Calculated properties

ordered VSe1.5Te0.5, isolated sheet, -1.2% in-plane biaxial strain; r2SCAN (remark: doubtful); electron affinity (EA): 4.77 eV